Computed values

formula	case	theory	remark	shortest bond from adsorbate C to surface Hf [Å]	shortest bond from adsorbate Hf to surface O [Å]	shortest bond from adsorbate N to surface Hf [Å]	largest change in Hf-C bond length on adsorption [Å]	largest change in Hf-N bond length on adsorption [Å]	largest change in C-N bond length on adsorption [Å]
HfCp(NMe2)3 adsorbed on hydroxylated monoclinic HfO2(001), with 7.6 bridging OH per nm²	coverage 0.95 per nm², intact	r²SCAN+rVV10	partly dissociated, with a bond stretched by over 18%; at best metastable, as a reacted form is lower in r2SCAN+rVV10	2.79	2.20	2.34	1.460	0.202	0.033